First-principles data

| Compound | Space group | Functional | Remark | Mixing enthalpy with respect to I4/mcm InTe and I4/mcm InSe [meV/atom] |
|---|---|---|---|---|
| In2TeSe | Ima2 | PET-OMAD-S (machine-learned potential) | doubtful: the cell and its end members may not have kept one structure | 9.901 |